First-principles data

We ran HSE on the B-O pair (B_Si–O_i) in 4H-SiC (4H polytype, charge 0, spin 1/2, on the hexagonal site of Si, about C1 symmetry, nucleus: C with 4 Si at 1.87 to 1.89 Å, 2.83 Å from the atom with the most spin, mean of 2 alike) and found that its carbon-13 contact hyperfine coupling is 25.9 MHz, its dipolar ¹³C hyperfine coupling constant T (A∥ = a_iso + 2T) is 4.48 MHz, its spin-up minus spin-down electron count in the atom's Voronoi cell is 0.043 electrons, its integrated s spin density inside the atomic PAW sphere is 0.004 electrons and its p contribution to the site's PAW-sphere spin magnetisation is 0.022 electrons. When an As-vacancy complex (As_C–v_C) in cubic C [Fd-3m] (charge +1, spin 1, about D3d symmetry, nucleus: C with 4 C at 1.53 to 1.55 Å, 2.44 Å from the atom with the most spin, mean of 12 alike) is calculated with PBEsol on HSE06 geometries, the carbon-13 contact hyperfine coupling is 2.45 MHz, the dipolar ¹³C hyperfine coupling constant T (A∥ = a_iso + 2T) is 1.27 MHz and the spin-up minus spin-down electron count in the atom's Voronoi cell is 0.018 electrons.